Computed values

compound & system & method & result \\
\hline
Li-substituted wurtzite ZnO, 4.17% on cation sites, with 2.08% of O sites vacant to compensate & zero external stress, random alloy modelled by one Zn46Li2O47 SQS & r²SCAN+rVV10 & effective coordination number of Zn 3.9; d_mean(Zn), bond length 1.961 Å; effective coordination number of Li 3.5; d_mean(Li), bond length 1.916 Å; effective coordination number of O 4.0; d_mean(O), bond length 1.961 Å \\
Al0.75Sc0.25N in the flat-layer P6_3/mmc-type hexagonal structure (planarity imposed), with Zn on 4.17% and Zr on 4.17% of cation sites & zero external stress, random alloy modelled by one Al32Sc12Zr2Zn2N48 SQS & r²SCAN+rVV10 & effective coordination number of Zn 4.4; d_mean(Zn), bond length 2.098 Å; effective coordination number of N 4.5; d_mean(N), bond length 2.007 Å \\